Simulation summary

When Ru5Si4W [P4/mmm] is calculated with HSE06, the calculated VBM–CBM gap is 0.0 eV.
We ran HSE06 on Al2Hf5 [C2/m] (under 6 GPa pressure) (remark: without LO-TO splitting) and found that its highest optical phonon frequency at Γ is 306 1/cm.
We ran GGA-PBEsol on Cs2NaNbSe4 [I-42m] (remark: without LO-TO splitting) and found that its highest optical phonon frequency at Γ is 310 1/cm.
When Fe4HfSi3 [P4/mmm] (-1% biaxial strain in the (001) plane) is calculated with HSE06 (remark: doubtful), the calculated Eg^dir is 0.650 eV.
When HgMg2Te5Zn2 [R3m] is calculated with HSE06, the mean atomic volume is 32 Å3/atom.
When FeGaPb [F-43m] is calculated with r²SCAN (remark: not the ground state), the density of states N(E) averaged over approximately EF ± 0.2 eV is 0.603 states/eV per atom, the Fermi velocity averaged over the Fermi surface is 6.674 10⁵ m/s, the spin polarization near EF is -38.96 % and the largest local magnetic moment (spin contribution) is 2.595 μB.
We ran LDA on Cl4GaSeTa [C2] and found that its formation energy from the elements is -1.1 eV/atom.
When MgO3Zn2 [Cmc2_1] is calculated with r²SCAN, the min. optical phonon freq. at Γ (imag. as negative) is 79.86 1/cm, the mean κ_lat (T = 300 K) is 27.46 W/m-K and the direction-averaged lattice contribution to the thermal conductivity at room temperature with every element isotopically pure is 29.41 W/m-K.
We ran r²SCAN on As2Cd2Ge2P2PbSn [P1] ((100) in-plane biaxial strain of -1.6%) and found that its maximum first-shell bond length around phosphorus is 2.699 Å and its perpendicular strain ε⊥ along the (100) normal is 1.189 %.
When CaMgO4Sr2 [Cmmm] is calculated with HLE16 (remark: doubtful), the CBM effective mass is 0.46 m0.
When InSc2Zr [Pmm2] is calculated with LDA, the mean atomic volume is 21 Å3/atom.
We ran mBEEF on Cd3HgMg2Se6 [P3m1] (remark: doubtful: it includes the strain energy of another functional's geometry) and found that its formation energy from the elements is -0.8 eV/atom.
We ran GGA-PBEsol on IrRbSe2 [P-3m1] and found that its formation energy from the elements is -0.6 eV/atom.
When C2NbTi [R3m] is calculated with HSE06, the mean atomic volume is 11 Å3/atom.
We ran r2SCAN+SOC on LaLuZrGa2 [I-4m2] (at 8 GPa) and found that its density of states N(E) averaged over approximately EF ± 0.2 eV is 0.907 states/eV per atom.
We ran HSE06 on FeIr7 [Fm-3m] (under 5 GPa pressure) (remark: not the ground state) and found that its mean atomic volume is 14 Å3/atom.